DFT results

According to rVV10, a free-standing 2D crystal of Zn2CdSe3 (P21/m, no. 11) (2-layer) has a CBM depth below vacuum of 4.4 eV.
According to HSE12, a neutral Hf interstitial in In2HfSe3 (P21/m) (48-atom cell) (remark: doubtful: the k-mesh, or the interpolation on it, may be too coarse) has a total magnetic moment per cell of 2 μ_B and a largest atomic spin magnetic moment of 0.335 μ_B.
At the r²SCAN level, stannite-type CdCu2GeTe4 shows a theoretical energy separation between the highest filled and lowest empty states of 0.154 eV.
At the LDA level, SnZnAu2Sr (I-4m2, no. 119) shows an electronic DOS in a window of about ±0.2 eV centered on the Fermi energy of 0.499 states/eV per atom.
According to r²SCAN+D3(BJ), Cd2I3Br (Pm, no. 6) has a formation energy from the elements of -1.0 eV/atom.
According to r²SCAN, the (110) Rh2MnSc surface (Fm-3m, no. 225) (thickness t = 4.4 Å) has a magnetic moment of 1.1 μB/atom.
According to GGA-PBEsol, Ag substituting for In in fluorite-type In2Au (3.12% Ag doping) (remark: doubtful) has an electronic DOS in a window of about ±0.4 eV centered on the Fermi energy of 0.365 states/eV per atom.
At the r²SCAN level, IrV2C (P63/mmc, no. 194) shows an a-axis lattice constant of 2.840 angstrom and a c-axis lattice parameter of 13.04 angstrom.
At the SevenNet-l3i5+D3(BJ) (machine-learned potential) level, Ga3InTe2Se2 (Cm, no. 8) shows an arithmetic mean of the Voigt and Reuss shear moduli of 9.80 GPa, an E_Hill of 26.13 GPa and a Poisson's ratio from the Hill-averaged bulk and shear moduli of 0.334.
At the GGA-PBEsol level, Bi substituting for Mo (site 1 of 2) in WMoS4 (Cm) (1 in 6) (remark: doubtful) shows a total magnetic moment per cell of 0.232 μ_B and a largest atomic spin magnetic moment of 0.104 μ_B.
At the r²SCAN level, Sc substituting for Hf (site 2 of 2) in ZnHf4GeC2 (P-6m2, no. 187) (1 of 16 replaced) shows an a-axis lattice constant of 3.281 angstrom, a c-axis lattice parameter of 13.83 angstrom, a mean distance between the dopant and its 3 nearest neighbours of 2.327 angstrom and a ΔV/V (per-atom volumes) of 0.196 %.
According to HSE, neutral interstitial Cd in Cd2Li2PSb (R3m, no. 160) (periodic cell with 24 atoms) has a theoretical energy separation between the highest filled and lowest empty states of 0.000 eV.
According to EV93, half-Heusler NiYbSb (remark: 4f moments left out) has an electronic DOS in a window of about ±0.4 eV centered on the Fermi energy of 0.938 states/eV per atom and a largest atomic spin magnetic moment of 0.001 μ_B.
At the GW (G0W0 from HSE06) level, a neutral missing Sn atom (site 3 of 3) in Sn3HfO8 (Cm, no. 8) (periodic cell with 36 atoms) shows a theoretical largest energy gap near the Fermi level of 2.730 eV and a theoretical energy separation between the highest filled and lowest empty states of 2.730 eV.
According to HSE, the (110) surface of Cd2HgTe3 (Cmc21) (13.8 Å film) has an average distance from each atom to its closest neighbor of 2.796 angstrom, a slab thickness d between the centres of the outermost atoms of 11.95 angstrom and a shortest interatomic distance of 2.747 angstrom.
At the HSE level, a neutral missing I atom (next to 3 K, 2 Na and 1 Tl) in TlNaK2I4 (P2/m, no. 10) (32 atoms per supercell, pure elements as reference) (remark: doubtful: it includes the strain energy of another functional's geometry) shows a formation energy of 3.5 eV.
According to HISS, PtBi2Se (R-3m) has an electronic DOS in a window of about ±0.2 eV centered on the Fermi energy of 0.427 states/eV per atom and a mean Fermi speed of 10.58 10⁵ m/s.
According to HSE, the (11-20) BiKSSe surface (R3m, no. 160) (thickness t = 8.3 Å) has a CBM depth below vacuum of 2.2 eV.
According to GGA-PBEsol, the (100) surface of U2Ir2Sn (P4/mbm) (7.6 Å film) has an electronic DOS in a window of about ±0.2 eV centered on the Fermi energy of 2.222 states/eV per atom, a spin polarization around the Fermi energy of 64.51 % and a largest atomic spin magnetic moment of 1.801 μ_B.
At the HSEsol level, TiMo6 (Fmmm) shows an electronic DOS in a window of about ±0.2 eV centered on the Fermi energy of 0.560 states/eV per atom.
According to SevenNet-0 (machine-learned potential), the (11-20) surface of Hf3TiP4 (P3m1) (5.4 Å film) has a surface energy per unit area of 1.5 J m-2.
At the r²SCAN+rVV10 level, Fe substituting for Mn (site 1 of 2) in MnZnSiO5 (P-1, no. 2) (1 of 4 replaced) (remark: not the ground state; doubtful: it includes the strain energy of another functional's geometry) shows a substitution energy E_sub of 2.1 eV.
At the MACE-MPA-0 (machine-learned potential) level, BiLa2SbO4Te2 (Amm2, no. 38) shows a polycrystalline shear wave velocity of 1.458 km s⁻¹ and a Debye temperature from elastic constants of 177.7 K.
According to LDA, a sheet of NaCN4H3O (Pmma) (2 layers) has an ionization potential of 6.8 eV.
At the GGA-PBEsol level, a (100) film of Hf5C4N (about 11 Å thick ({310} on the underlying cubic axes), with Si for the outermost C) shows an electronic DOS in a window of about ±0.2 eV centered on the Fermi energy of 0.213 states/eV per atom.
At the GGA-PBEsol level, a neutral missing S atom (site 2 of 2) in PtLa4SeS2 (P2/m, no. 10) (periodic cell with 32 atoms) shows an electronic DOS in a window of about ±0.4 eV centered on the Fermi energy of 0.749 states/eV per atom.
At the HSE level, a neutral Au-on-Al antisite defect (next to 2 Al) in Al3AuLa3 (C2/m, no. 12) (periodic cell with 42 atoms) shows an electronic DOS in a window of about ±0.4 eV centered on the Fermi energy of 0.522 states/eV per atom.
At the LDA level, InNiLa3S7 (P63, no. 173) (remark: not the ground state; doubtful) shows a theoretical largest energy gap near the Fermi level of 0.928 eV.
According to GFN1-xTB (tight binding), Pt substituting for Si in pyrite-type SiN2 (1 of 8 replaced) has a theoretical energy separation between the highest filled and lowest empty states of 2.668 eV.
At the HSE level, ZnNi2Y (Pmma, no. 51) (remark: doubtful: it includes the strain energy of another functional's geometry) shows a formation energy from the elements of -0.4 eV/atom.
According to optB88-vdW, the (111) Cs2PoAt6 surface (Fm-3m, no. 225) (thickness t = 13.8 Å) has an ionization potential of 5.6 eV.
At the HSE level, the (11-20) NiCoRu2 surface (R-3m, no. 166) (thickness t = 7.8 Å) shows an electronic DOS in a window of about ±0.2 eV centered on the Fermi energy of 0.435 states/eV per atom, a spin polarization around the Fermi energy of -13.18 % and a largest atomic spin magnetic moment of 2.282 μ_B.